Simulation summary

[r2SCAN] diamond cubic Si (space group Fd-3m, No. 227), nitrogen-vacancy complex (VSi–NSi), charge +1, C3v symmetry, local vibrational mode: the only one, 2-fold degenerate: harmonic frequency = 671 1/cm, vibrational wavenumber in the harmonic approximation using a cell with 64 sites and a single k point = 665 1/cm, harmonic LVM frequency (defect nitrogen as ¹⁵N instead of ¹⁴N) = 653 1/cm